Calculated properties

Formula & Symmetry & Functional & Result & measured \\
\hline
willemite-II Si3N4 & #220 & DFT (PBEsol) & Voigt–Reuss–Hill shear modulus 146.3 GPa; E_VRH 369.8 GPa; relative energy E_rel (reference: P63/m structure) 83.98 meV atom⁻¹ & Si3N4 (phase not stated): Young's modulus = 304 GPa (ceramic, sintered); Si3N4 (β, P63/m): shear modulus = 122 GPa (ceramic, hot-pressed, directional average) \\
TaNb5N6 & #25 & PET-OMat-S (machine-learned potential) & Voigt–Reuss–Hill shear modulus 214.2 GPa; E_VRH 525.7 GPa & - \\
C15 ZrZn2 & - & SevenNet-0 (machine-learned potential) & Voigt–Reuss–Hill shear modulus 28.54 GPa; E_VRH 78.91 GPa; elastic modulus C11 153.0 GPa; elastic modulus C12 91.51 GPa; elastic modulus C44 27.17 GPa; Poisson's ratio ν_H in the Hill approximation 0.383 & - \\
Zn4SSe2Te & #6 & PET-MAD-S 1.6 (machine-learned potential) & Voigt–Reuss–Hill shear modulus 28.13 GPa; E_VRH 72.85 GPa & - \\
Ga3InAlN5 & #8 & PET-OMAD-S+D3(BJ) (machine-learned potential) & Voigt–Reuss–Hill shear modulus 99.41 GPa; E_VRH 253.2 GPa; Poisson's ratio ν_H in the Hill approximation 0.274; polycrystalline longitudinal sound velocity 6.836 km s⁻¹; aggregate shear-wave velocity V_S 3.816 km s⁻¹; Debye temperature from elastic constants 582.5 K & - \\
AuCrO2 & C2/m & DFT-LDA & Voigt–Reuss–Hill shear modulus 57.64 GPa; E_VRH 157.5 GPa; maximum spin magnetic moment on a single atom 2.136 μ_B; Poisson's ratio ν_H in the Hill approximation 0.366; polycrystalline longitudinal sound velocity 5.107 km s⁻¹; aggregate shear-wave velocity V_S 2.345 km s⁻¹ & - \\
Ru2CoNiAl4 & #166 & PET-OMat-S (machine-learned potential) & Voigt–Reuss–Hill shear modulus 107.7 GPa; E_VRH 270.5 GPa; elastic modulus C11 334.6 GPa; elastic modulus C12 114.5 GPa; elastic modulus C13 105.0 GPa; elastic modulus C33 345.1 GPa & - \\
BiSbSTe2 & R3m & PBE+D3(BJ) & Voigt–Reuss–Hill shear modulus 23.95 GPa; E_VRH 59.51 GPa; elastic modulus C11 85.68 GPa; elastic modulus C12 21.81 GPa; elastic modulus C13 25.32 GPa & - \\